1. CsSi(P2O7)F (P21), holes: r²SCAN with spin–orbit coupling (remark: The holes are so heavy that they may hop rather than move in bands, which the calculation assumes) thermopower at 600 K for a doping level of 1e+18 cm⁻³ 793 μV K⁻¹, thermopower at 600 K for a doping level of 1e+19 cm⁻³ 594 μV K⁻¹, thermopower at 600 K for a doping level of 1e+20 cm⁻³ 395 μV K⁻¹, thermopower at 600 K for a doping level of 1e+21 cm⁻³ 193 μV K⁻¹